Calculations on the bond scission of adsorbed CFC(O)O that gives CC(O)O* and F* on ruthenium (0001) with harmonic transition-state theory on RPBE//rev-vdW-DF2 yield a decadic logarithm of the forward rate coefficient in s⁻¹ at 200 °C of 9.7, a decadic logarithm of the forward rate coefficient in s⁻¹ at 300 °C of 10.3, a decadic logarithm of the forward rate coefficient in s⁻¹ at 400 °C of 10.7 and a 300 °C reverse rate constant per site at unit coverages, log10(k/s⁻¹) of 1.6.
Calculations on the bond scission of adsorbed CHNH<sub>2</sub> that gives CNH<sub>2</sub>* and H* on molybdenum (321) with harmonic transition-state theory on RPBE//rev-vdW-DF2 yield a decadic logarithm of the forward rate coefficient in s⁻¹ at 200 °C of 7.7, a decadic logarithm of the forward rate coefficient in s⁻¹ at 300 °C of 8.6, a decadic logarithm of the forward rate coefficient in s⁻¹ at 400 °C of 9.3 and a 300 °C reverse rate constant per site at unit coverages, log10(k/s⁻¹) of 2.8.
Calculations on the surface reaction CH<sub>2</sub>C_ads → CHC_ads + H_ads on C54-type TiSi<sub>2</sub>(131) terminated by both Si and Ti atoms (axis convention a < b < c) with harmonic transition-state theory on RPBE//rev-vdW-DF2 yield a decadic logarithm of the forward rate coefficient in s⁻¹ at 200 °C of 2.2, a decadic logarithm of the forward rate coefficient in s⁻¹ at 300 °C of 4.1, a decadic logarithm of the forward rate coefficient in s⁻¹ at 400 °C of 5.6 and a 300 °C reverse rate constant per site at unit coverages, log10(k/s⁻¹) of 8.5.
With harmonic transition-state theory on r2SCAN+rVV10//rev-vdW-DF2, we obtain for the reaction Ti(NH2)Br4* → TiBr4* + NH2* on N/Ti-terminated TiN(100) (remark: the same calculation in rev-vdW-DF2 missed its lab check on barriers) a decadic logarithm of the forward rate coefficient in s⁻¹ at 200 °C of 0.0, a decadic logarithm of the forward rate coefficient in s⁻¹ at 300 °C of 2.2, a decadic logarithm of the forward rate coefficient in s⁻¹ at 400 °C of 3.8 and a 300 °C reverse rate constant per site at unit coverages, log10(k/s⁻¹) of 1.1.
With harmonic transition-state theory on RPBE//rev-vdW-DF2, we obtain for the reaction Co(CH3CH(CH2)NC(CH3)NCH(CH3)CH3)(iPr-amd)* → Co(iPr-amd)* + CH3CH(CH2)NC(CH3)NCH(CH3)CH3* on Co/Si-terminated CoSi(100) (iPr-amd: N,N'-diisopropylacetamidinate) (remark: the barrier may be far too high, as the path may not begin at the reactant's lowest pose; an earlier saddle may be higher; no saddle was found on the path) a decadic logarithm of the forward rate coefficient in s⁻¹ at 200 °C of 5.9, a decadic logarithm of the forward rate coefficient in s⁻¹ at 300 °C of 7.4, a decadic logarithm of the forward rate coefficient in s⁻¹ at 400 °C of 8.5 and a 300 °C reverse rate constant per site at unit coverages, log10(k/s⁻¹) of -5.0.
Calculations on the bond scission of adsorbed NH<sub>2</sub>NH that gives NH<sub>2</sub>N* and H* on nickel (111) with harmonic transition-state theory on rev-vdW-DF2 (remark: this method missed its lab check on barriers) yield a decadic logarithm of the forward rate coefficient in s⁻¹ at 200 °C of 3.9, a decadic logarithm of the forward rate coefficient in s⁻¹ at 300 °C of 5.8, a decadic logarithm of the forward rate coefficient in s⁻¹ at 400 °C of 7.1 and a 300 °C reverse rate constant per site at unit coverages, log10(k/s⁻¹) of 1.7.
With harmonic transition-state theory on r2SCAN+rVV10//rev-vdW-DF2, we obtain for splitting of chemisorbed Ir(CH<sub>2</sub>CHCCH<sub>2</sub>) into a iridium adatom and adsorbed CH<sub>2</sub>CHCCH<sub>2</sub> on Ir(211) (remark: the same calculation in rev-vdW-DF2 missed its lab check on barriers; the saddle is mainly another motion than the bond's breaking) a decadic logarithm of the forward rate coefficient in s⁻¹ at 200 °C of 2.3, a decadic logarithm of the forward rate coefficient in s⁻¹ at 300 °C of 4.2, a decadic logarithm of the forward rate coefficient in s⁻¹ at 400 °C of 5.6 and a 300 °C reverse rate constant per site at unit coverages, log10(k/s⁻¹) of 4.8.
Calculations on the surface reaction Rh(cyclo[CCHCHCHCH])(C<sub>2</sub>H<sub>4</sub>)<sub>2</sub>_ads → Rh(C<sub>2</sub>H<sub>4</sub>)<sub>2</sub>_ads + cyclo[CCHCHCHCH]_ads on Rh(111) with harmonic transition-state theory on optB88-vdW//rev-vdW-DF2 (remark: the same calculation in rev-vdW-DF2 missed its lab check on barriers; the saddle has no imaginary mode on a rigid slab) yield a decadic logarithm of the forward rate coefficient in s⁻¹ at 200 °C of 7.9, a decadic logarithm of the forward rate coefficient in s⁻¹ at 300 °C of 8.8, a decadic logarithm of the forward rate coefficient in s⁻¹ at 400 °C of 9.4 and a 300 °C reverse rate constant per site at unit coverages, log10(k/s⁻¹) of 12.2.
Calculations on the COOH* fragmentation step giving CO* + OH* on a CoAl(110) slab with an Al/Co mixed termination with harmonic transition-state theory on optB88-vdW//rev-vdW-DF2 (remark: the same calculation in rev-vdW-DF2 missed its lab check on barriers) yield a decadic logarithm of the forward rate coefficient in s⁻¹ at 200 °C of 9.0, a decadic logarithm of the forward rate coefficient in s⁻¹ at 300 °C of 9.7, a decadic logarithm of the forward rate coefficient in s⁻¹ at 400 °C of 10.3 and a 300 °C reverse rate constant per site at unit coverages, log10(k/s⁻¹) of -3.1.
Calculations on the dissociation of adsorbed CHNH<sub>2</sub> into adsorbed NH<sub>2</sub> and CH on Si-terminated hexagonal MoSi<sub>2</sub>(10-11) with harmonic transition-state theory on RPBE//rev-vdW-DF2 yield a decadic logarithm of the forward rate coefficient in s⁻¹ at 200 °C of 6.1, a decadic logarithm of the forward rate coefficient in s⁻¹ at 300 °C of 7.4, a decadic logarithm of the forward rate coefficient in s⁻¹ at 400 °C of 8.3 and a 300 °C reverse rate constant per site at unit coverages, log10(k/s⁻¹) of -2.2.
With harmonic transition-state theory on r2SCAN+rVV10//rev-vdW-DF2, we obtain for the Pt(CH<sub>3</sub>)<sub>2</sub>(a) + H(a) → Pt(CH<sub>3</sub>)(a) + CH<sub>4</sub>(a) step at the silicon-terminated (011) plane of PtSi (indexed with b < a < c) (remark: the same calculation in rev-vdW-DF2 missed its lab check on barriers; a pose with a barely broken bond is lower; a much lower path may exist) a log10(k<sub>f</sub>/s⁻¹) at 200 °C, per site at unit coverages of -1.7, a log10(k<sub>f</sub>/s⁻¹) at 300 °C, per site at unit coverages of 0.9 and a log10(k<sub>f</sub>/s⁻¹) at 400 °C, per site at unit coverages of 2.7.
With harmonic transition-state theory on r2SCAN+rVV10//rev-vdW-DF2, we obtain for the reaction CH3I* → CH3* + I* on Ru/Si-terminated CsCl-type RuSi(110) (remark: the same calculation in rev-vdW-DF2 missed its lab check on barriers) a decadic logarithm of the forward rate coefficient in s⁻¹ at 200 °C of 2.8, a decadic logarithm of the forward rate coefficient in s⁻¹ at 300 °C of 4.5, a decadic logarithm of the forward rate coefficient in s⁻¹ at 400 °C of 5.7, a 300 °C reverse rate constant per site at unit coverages, log10(k/s⁻¹) of -3.0 and a log10 of the reactive sticking probability at 300 °C of -3.0.